Compound  Space group  System  Functional  Remark  Result
α-cristobalite SiO2(101) with a single-silanol surface concentration of 4.9 × 10¹⁴ cm⁻²  -  reaction Y-O-H* + Ti(OMe)4 → Y-O-Ti(OMe)3* + MeOH (next cycle's ligand exchange; following O-H* + YCp3 → O-Y(C5H5)2* + CpH and then O-Y(C5H5)2* + H2O → O-Y(C5H5)(OH)* + CpH and then O-Y(C5H5)(OH)* + H2O → O-Y(OH)2* + CpH; the grafted Y is bonded to three O and one OH of the surface), 1.63 nm² cell  transition-state theory on RPBE//r2SCAN+rVV10  r2SCAN+rVV10 missed its lab check on barriers; a surface group had already gained or lost an atom, unlike in the equation; the reference surface relaxed to a lower form; the starting fragment isn't quite the equation's  log10 of the rate constant (s⁻¹) for reaction from the adsorbed state at 100 °C 4.6; log10 of the rate constant (s⁻¹) for reaction from the adsorbed state at 200 °C 6.3; log10 of the rate constant (s⁻¹) for reaction from the adsorbed state at 300 °C 7.4; log10 of the rate constant (s⁻¹) for reaction from the adsorbed state at 400 °C 8.2
TiAlN2  I41/amd  interstitial I, most stable site, I takes a site of N and pushes that atom out, I next to 3 Al and 3 Ti and 11 N, host N displaced off the lattice sites, I taken from HI with release of H2  DFT-r2SCAN  not checked against measurements; the small cell strains the interstitial, raising its energy  solution energy E_sol excluding zero-point energy 14.66 eV; E_sol (with ZPE) 14.70 eV